First-principles data

r2SCAN+D3(BJ) gives AuAgO8Br2 [R3m] a calculated Eg of 0.0 eV.

GGA-PBE gives Zr3SiO8 [Amm2] a calculated Eg of 3.4 eV.